Crystal  Symmetry  System  Functional  Remark  Classical capture barrier from the configuration-coordinate curves (hole capture at charge 0) [eV]  Marcus capture barrier (hole capture at charge 0) [eV]
4H-SiC  P63mc  As on Si's site next to Sc on Si's site, on the hexagonal site of Si and the quasi-cubic site of Si, net spin 1 μB at charge +1 and 0 μB at charge 0  HISS  such barriers missed their lab check, and real ones can be far lower  0.00  0.00